Within ωB97X-D3(BJ), gaseous InH⁻ (doublet, anion of: indium monohydride) is found to have a In-H distance of 1.877 Å.

gaseous InH(OH)⁻ (singlet, anion of: hydrido(hydroxo)indium) was studied in ωB97X-D3(BJ), where its In-H distance (center to ligand) equals 1.925 Å, its In-O distance equals 2.121 Å and its H-In-O angle equals 92 degrees.

gaseous InH was studied in PBE0-D3(BJ), where its In-H distance (centre to ligand) equals 1.851 Å, its intrinsic atomic orbital charge on the central In equals 0.24 e and its Bader charge on the central In equals 0.50 e.

Within ωB97X-D3(BJ), the ligand-exchange pathway from In(CH3)3 + SiH(CH3)3 to InH(CH3)2 + Si(CH3)4 in the gas phase is found to have a In-H distance (new bond in the first product) of 1.74 Å, a In-H Mayer bond order (new bond in the first product) of 0.93, a Hirshfeld charge on the In in the first product of 0.55 e, a Si-C distance (new bond in the second product) of 1.88 Å, a Si-C Mayer bond order (new bond in the second product) of 1.12 and a Hirshfeld charge on the Si in the second product of 0.39 e.

Within ωB97X-D3(BJ), the ligand-exchange pathway from InF3 + Si2H6 to InHF2 + SiH3SiH2F in the gas phase is found to have a In-H distance (new bond in the first product) of 1.68 Å, a In-H Mayer bond order (new bond in the first product) of 0.96, a Hirshfeld charge on the In in the first product of 0.80 e, a Si-F distance (new bond in the second product) of 1.61 Å, a Si-F Mayer bond order (new bond in the second product) of 1.06 and a Hirshfeld charge on the Si at the reaction site in the second product of 0.33 e.

gaseous InH2(OiPr)⁺ (doublet, cation of: dihydrido(isopropoxo)indium) was studied in ωB97X-D3(BJ), where its In-H distance (center to ligand) equals 1.674 Å, its In-O distance equals 2.234 Å, its H-In-H angle equals 159 degrees and its H-In-O angle equals 101 degrees.